First-principles data

rutile SnO2 in P42/mnm, N on O's site next to Zn on Sn's site, charge +2, spin 1/2, about C1 symmetry, nucleus: Sn with 6 O at 1.99 to 2.26 Å, 3.17 Å from the atom with the most spin | r²SCAN on HSE06 geometries (remark: the isotropic part lacks core polarization) | isotropic component of the tin-119 hyperfine tensor: -231 MHz | anisotropic ¹¹⁹Sn hyperfine coupling constant b (A∥ = a + 2b): -16.9 MHz